formula  symmetry  system  theory  remark  result
alpha-Al2O3  R-3c, no. 167  titanium-on-aluminum substitution next to a carbon-on-aluminum substitution  DFT-HSE06  C_Al–Ti_Al(0) has rearranged away from the named sites  total magnetisation (charge state 0) 0 Bohr magnetons
beta-Ga2O3  -  oxygen self-interstitial next to a tin-on-gallium substitution  DFT-HSE06  Sn_Ga–O_i(+1) is lower with its parts further apart  total magnetisation (charge state +1) 0 Bohr magnetons